r2SCAN+rVV10 gives the reaction CoCp(CO)2 → Co(C5H5)(CO)* + CO* (CoCp(CO)2 = dicarbonyl(cyclopentadienyl)cobalt) at a full inhibitor layer of butanethiol (bound by BuSH → C4H9S* + ½ H2; 5.7 per nm²) on bare Ru(0001) (1.57 nm² cell) (remark: a spectator ligand has slipped on or left its metal; the inhibitors move aside, over an unknown barrier) a transition-state Co–C distance (reacting atoms) of 2.04 Å, a transition-state Co–Ru distance (reacting atoms) of 2.43 Å and a transition-state C–Ru distance (reacting atoms) of 2.04 Å.